Simulation summary

LDA run on Mo2CoNi2Si4 (10-10) surface (P-3m1), 13.0 Å film finished: work function φ = 4.95 eV
rVV10 run on Hf4ZrSe8Te2 (Cm) finished: density of states within about 0.4 eV of the Fermi energy = 0.196 states/eV per atom
vdW-DF3-opt1 run on NiGeP3 (Cc) finished: density of states within about 0.4 eV of the Fermi energy = 0.303 states/eV per atom
r²SCAN run on C49 titanium disilicide (Cmcm), neutral Ti vacancy, 30-atom cell finished: average displacement of first-nearest-neighbor atoms away from the defect site = -0.090 angstrom, maximum host-atom displacement = 0.162 angstrom
r²SCAN run on TiPdNi2Ge2 (P4mm), Ge-site Zn (next to 4 Ni, 4 Pd and 1 Ti), 1 in 8 finished: unit cell dimension a = 3.657 angstrom, cell length c = 6.216 angstrom, ⟨dNN⟩ (dopant site, 9-fold coordination) = 2.534 angstrom, relative change in volume per atom = -0.197 %
PET-OMAD-S (machine-learned potential) run on ordered Ta0.5Nb0.5N (P-3m1), neutral N vacancy, 36-atom cell, from the pure elements finished: E_f = 3.14 eV
LDA run on Sc6CN2 (1 0 0) surface (C2/m), 13.7 Å film finished: density of states within about 0.2 eV of the Fermi energy = 0.744 states/eV per atom
SG4 run on TiTa2Ru6Al3 (P-3m1) finished: density of states within about 0.4 eV of the Fermi energy = 0.495 states/eV per atom
HSE run on Sn3Ge2Si7 (Cm) finished: density of states within about 0.4 eV of the Fermi energy = 0.039 states/eV per atom
r²SCAN run on Pt7Cu5 (0 1 0) surface (C2/m), 12.1 Å film finished: calculated Eg = 0.00 eV
TM run on Y3InO (P6_3/mmc), neutral O vacancy, 30-atom cell, from the pure elements (remark: doubtful: it includes the strain energy of another functional's geometry) finished: E_f = 6.26 eV
OFR2 run on TiCoNiZn (1 1 0) surface (F-43m), 4.1 Å film (remark: doubtful: it includes the strain energy of another functional's geometry) finished: surface energy = 2.02 J/m²